Calculated properties

Compound & Space group & Theory & Calculated electronic band gap [eV] & expt. \\
\hline
SrCuP & P63/mmc & r2SCAN & 0.00 & - \\
potassium telluride (K$_2$Te) & Fm-3m, no. 225 & PBEsol+D3(BJ) & 2.33 & - \\
zinc blende indium(III) phosphide & F-43m, no. 216 & HSE06@PBE & 1.32 & band gap = 1.34 eV (cubic, 293 K) \\
TiPtCoAl & P4mm & LDA (VWN) & 0.00 & - \\